Al3Ti2Hf2 in P6/mmm, hexagonal by HISS -> density of states within about 0.2 eV of the Fermi level 0.304 states/eV per atom
Sn2TiHfC4 in P3m1, trigonal by r2SCAN+D3(BJ) (remark: without LO-TO splitting) -> highest zone-center phonon frequency 744 cm⁻¹